Task: estimate the r2SCAN+D3(BJ)-ATM result for MgAlGaO4 (Imma).
Answer: ΔH_mix relative to MgAl2O4 (Fd-3m) and MgGa2O4 (Fd-3m) 7.531 meV atom⁻¹